{"formula": "ScInIrO6", "sg": "P-31c", "xc": "r2SCAN meta-GGA", "u_rms,∥c(Sc, 298 K) [Å]": 0.090, "rms displacement of Sc perpendicular to c at 298 K [Å]": 0.064, "u_rms,∥c(In, 298 K) [Å]": 0.066, "rms displacement of In perpendicular to c at 298 K [Å]": 0.067, "u_rms,∥c(Ir, 298 K) [Å]": 0.061, "rms displacement of Ir perpendicular to c at 298 K [Å]": 0.052}
{"formula": "BaAuSeF", "sg": "Cmme", "xc": "r2SCAN meta-GGA", "u_rms(Se) along a at 298 K [Å]": 0.122, "RMS atomic displacement (Se, b axis, 298 K) [Å]": 0.120, "u_rms,∥c(Se, 298 K) [Å]": 0.121, "u_rms(F) along a at 298 K [Å]": 0.120, "RMS atomic displacement (F, b axis, 298 K) [Å]": 0.120, "u_rms,∥c(F, 298 K) [Å]": 0.126}
{"formula": "MgAl2GeN4", "sg": "I-42m", "xc": "r2SCAN meta-GGA", "u_rms,∥c(Mg, 298 K) [Å]": 0.070, "rms displacement of Mg perpendicular to c at 298 K [Å]": 0.064, "u_rms,∥c(Al, 298 K) [Å]": 0.059, "rms displacement of Al perpendicular to c at 298 K [Å]": 0.057, "u_rms,∥c(Ge, 298 K) [Å]": 0.053, "rms displacement of Ge perpendicular to c at 298 K [Å]": 0.053}
{"formula": "CoHfF6", "sg": "R-3", "xc": "r2SCAN+U", "u_rms,∥c(Co, 298 K) [Å]": 0.091, "rms displacement of Co perpendicular to c at 298 K [Å]": 0.091, "u_rms,∥c(Hf, 298 K) [Å]": 0.084, "rms displacement of Hf perpendicular to c at 298 K [Å]": 0.089, "u_rms,∥c(F, 298 K) [Å]": 0.137, "rms displacement of F perpendicular to c at 298 K [Å]": 0.132}
{"formula": "ordered W0.5Mo0.5F3", "sg": "R-3", "xc": "r2SCAN+U", "u_rms,∥c(W, 298 K) [Å]": 0.078, "rms displacement of W perpendicular to c at 298 K [Å]": 0.087, "u_rms,∥c(Mo, 298 K) [Å]": 0.079, "rms displacement of Mo perpendicular to c at 298 K [Å]": 0.088, "u_rms,∥c(F, 298 K) [Å]": 0.131, "rms displacement of F perpendicular to c at 298 K [Å]": 0.123}
{"formula": "Zr4O5N2", "sg": "I4cm", "xc": "r2SCAN meta-GGA", "u_rms,∥c(Zr, 298 K) [Å]": 0.057, "rms displacement of Zr perpendicular to c at 298 K [Å]": 0.056, "u_rms,∥c(O, 298 K) [Å]": 0.068, "rms displacement of O perpendicular to c at 298 K [Å]": 0.070, "u_rms,∥c(N, 298 K) [Å]": 0.063, "rms displacement of N perpendicular to c at 298 K [Å]": 0.063}
{"formula": "Na5PuO6", "sg": "C2/m", "xc": "r2SCAN meta-GGA", "u_rms(Na) along a at 298 K [Å]": 0.138, "RMS atomic displacement (Na, b axis, 298 K) [Å]": 0.104, "u_rms,∥c(Na, 298 K) [Å]": 0.138, "u_rms(Pu) along a at 298 K [Å]": 0.067, "RMS atomic displacement (Pu, b axis, 298 K) [Å]": 0.065, "u_rms,∥c(Pu, 298 K) [Å]": 0.070}
{"formula": "copper(II) phosphate (Cu3(PO4)2)", "sg": "P-1", "xc": "r2SCAN meta-GGA", "u_rms(O) along a at 298 K [Å]": 0.088, "RMS atomic displacement (O, b axis, 298 K) [Å]": 0.097, "u_rms,∥c(O, 298 K) [Å]": 0.088}
{"formula": "ZnGa2SiAs4", "sg": "I-42m", "xc": "r2SCAN meta-GGA", "u_rms,∥c(Zn, 298 K) [Å]": 0.103, "rms displacement of Zn perpendicular to c at 298 K [Å]": 0.101, "u_rms,∥c(Ga, 298 K) [Å]": 0.091, "rms displacement of Ga perpendicular to c at 298 K [Å]": 0.091, "u_rms,∥c(Si, 298 K) [Å]": 0.081, "rms displacement of Si perpendicular to c at 298 K [Å]": 0.083}
{"formula": "Nd3AgSiS7", "sg": "P63", "xc": "r2SCAN meta-GGA", "u_rms,∥c(S, 298 K) [Å]": 0.088, "rms displacement of S perpendicular to c at 298 K [Å]": 0.090}
{"formula": "Ba2RuO2Se2", "sg": "C2/m", "xc": "r2SCAN meta-GGA", "u_rms(Ba) along a at 298 K [Å]": 0.094, "RMS atomic displacement (Ba, b axis, 298 K) [Å]": 0.088, "u_rms,∥c(Ba, 298 K) [Å]": 0.097, "u_rms(Ru) along a at 298 K [Å]": 0.069, "RMS atomic displacement (Ru, b axis, 298 K) [Å]": 0.077, "u_rms,∥c(Ru, 298 K) [Å]": 0.081}
{"formula": "CuIn5Te8", "sg": "P-42m", "xc": "r2SCAN+rVV10", "u_rms,∥c(Cu, 298 K) [Å]": 0.146, "rms displacement of Cu perpendicular to c at 298 K [Å]": 0.161, "u_rms,∥c(In, 298 K) [Å]": 0.129, "rms displacement of In perpendicular to c at 298 K [Å]": 0.129, "u_rms,∥c(Te, 298 K) [Å]": 0.121, "rms displacement of Te perpendicular to c at 298 K [Å]": 0.129}
{"formula": "Li4BiRhO6", "sg": "C2", "xc": "r2SCAN meta-GGA", "u_rms(Rh) along a at 298 K [Å]": 0.059, "RMS atomic displacement (Rh, b axis, 298 K) [Å]": 0.062, "u_rms,∥c(Rh, 298 K) [Å]": 0.065, "u_rms(O) along a at 298 K [Å]": 0.084, "RMS atomic displacement (O, b axis, 298 K) [Å]": 0.088, "u_rms,∥c(O, 298 K) [Å]": 0.084}
{"formula": "Rb2CaEuSb2", "sg": "P-4m2", "xc": "r2SCAN+rVV10", "u_rms,∥c(Rb, 298 K) [Å]": 0.158, "rms displacement of Rb perpendicular to c at 298 K [Å]": 0.212, "u_rms,∥c(Ca, 298 K) [Å]": 0.147, "rms displacement of Ca perpendicular to c at 298 K [Å]": 0.121, "u_rms,∥c(Eu, 298 K) [Å]": 0.145, "rms displacement of Eu perpendicular to c at 298 K [Å]": 0.118}
{"formula": "magnesium tantalate (MgTa2O6)", "sg": "Pmn21", "xc": "r2SCAN meta-GGA", "u_rms(O) along a at 298 K [Å]": 0.075, "RMS atomic displacement (O, b axis, 298 K) [Å]": 0.076, "u_rms,∥c(O, 298 K) [Å]": 0.077}
{"formula": "Ba3GeS5", "sg": "Pnma", "xc": "r2SCAN+rVV10", "u_rms(Ba) along a at 298 K [Å]": 0.111, "RMS atomic displacement (Ba, b axis, 298 K) [Å]": 0.103, "u_rms,∥c(Ba, 298 K) [Å]": 0.119, "u_rms(Ge) along a at 298 K [Å]": 0.094, "RMS atomic displacement (Ge, b axis, 298 K) [Å]": 0.088, "u_rms,∥c(Ge, 298 K) [Å]": 0.092}
{"formula": "Ca2ZnHfS5", "sg": "Cmc21", "xc": "r2SCAN meta-GGA", "u_rms(Ca) along a at 298 K [Å]": 0.095, "RMS atomic displacement (Ca, b axis, 298 K) [Å]": 0.113, "u_rms,∥c(Ca, 298 K) [Å]": 0.136, "u_rms(Zn) along a at 298 K [Å]": 0.103, "RMS atomic displacement (Zn, b axis, 298 K) [Å]": 0.133, "u_rms,∥c(Zn, 298 K) [Å]": 0.115}
{"formula": "PdBi", "sg": "P63/mmc", "xc": "r2SCAN meta-GGA", "u_rms,∥c(Pd, 298 K) [Å]": 0.092, "rms displacement of Pd perpendicular to c at 298 K [Å]": 0.120, "u_rms,∥c(Bi, 298 K) [Å]": 0.110, "rms displacement of Bi perpendicular to c at 298 K [Å]": 0.100}
{"formula": "BaPtSn3", "sg": "I4mm", "xc": "r2SCAN meta-GGA", "u_rms,∥c(Ba, 298 K) [Å]": 0.103, "rms displacement of Ba perpendicular to c at 298 K [Å]": 0.105, "u_rms,∥c(Pt, 298 K) [Å]": 0.087, "rms displacement of Pt perpendicular to c at 298 K [Å]": 0.092, "u_rms,∥c(Sn, 298 K) [Å]": 0.093, "rms displacement of Sn perpendicular to c at 298 K [Å]": 0.096}
{"formula": "AgHg2PO4", "sg": "Pbam", "xc": "r2SCAN meta-GGA", "u_rms(P) along a at 298 K [Å]": 0.094, "RMS atomic displacement (P, b axis, 298 K) [Å]": 0.086, "u_rms,∥c(P, 298 K) [Å]": 0.077, "u_rms(O) along a at 298 K [Å]": 0.128, "RMS atomic displacement (O, b axis, 298 K) [Å]": 0.116, "u_rms,∥c(O, 298 K) [Å]": 0.099}
{"formula": "CaGa2Al2", "sg": "I4/mmm", "xc": "r2SCAN meta-GGA", "u_rms,∥c(Ca, 298 K) [Å]": 0.110, "rms displacement of Ca perpendicular to c at 298 K [Å]": 0.104, "u_rms,∥c(Ga, 298 K) [Å]": 0.082, "rms displacement of Ga perpendicular to c at 298 K [Å]": 0.100, "u_rms,∥c(Al, 298 K) [Å]": 0.093, "rms displacement of Al perpendicular to c at 298 K [Å]": 0.098}
{"formula": "Ho2Te4O11", "sg": "C2/c", "xc": "r2SCAN meta-GGA", "u_rms(Ho) along a at 298 K [Å]": 0.069, "RMS atomic displacement (Ho, b axis, 298 K) [Å]": 0.074, "u_rms,∥c(Ho, 298 K) [Å]": 0.081, "u_rms(Te) along a at 298 K [Å]": 0.080, "RMS atomic displacement (Te, b axis, 298 K) [Å]": 0.080, "u_rms,∥c(Te, 298 K) [Å]": 0.079}
{"formula": "perovskite terbium chromite", "xc": "r2SCAN+U", "u_rms(O) along a at 298 K [Å]": 0.069, "RMS atomic displacement (O, b axis, 298 K) [Å]": 0.072, "u_rms,∥c(O, 298 K) [Å]": 0.070}
{"formula": "Rb6H5Cl", "sg": "C2/m", "xc": "r2SCAN+rVV10", "u_rms(Cl) along a at 298 K [Å]": 0.164, "RMS atomic displacement (Cl, b axis, 298 K) [Å]": 0.166, "u_rms,∥c(Cl, 298 K) [Å]": 0.166}